DFT results

A Mg atom (in HMgO; bonded to O, and to 3 O of the surface) of the adsorbed product of the step O-Mg(C5H5)* + H2O → O-Mg(OH)* + CpH (earlier: MgCp2 binds at O-H and loses Cp as CpH) on hydroxylated MgO(111) (13.1 bridging OH/nm²) (coverage 1.09 per nm²) was studied in r2SCAN ΔSCF on r2SCAN+rVV10 geometries (remark: not checked against measurements; the product may have lower forms), where its core-level Mg 2p3/2 binding-energy shift (relative to Mg bonded to 10 C in gaseous MgCp2) equals -4.29 eV, its initial-state part of the Mg 2p3/2 shift (relative to Mg bonded to 10 C in gaseous MgCp2) equals -3.98 eV and its final-state (screening) part of the Mg 2p3/2 shift (relative to Mg bonded to 10 C in gaseous MgCp2) equals -0.31 eV.